Calculated properties

low-density a-InGaZnO4 (ρ = 5.53 g/cm³), Ga atom (bonded to 5 O at 1.85 to 2.26 Å), defect-free, quenched sample 8 by LAK on r²SCAN geometries (remark: such values missed their lab check; a learned potential made the glass) → ⁷¹Ga quadrupole coupling C_Q (eQV_zz/h) 25.6 MHz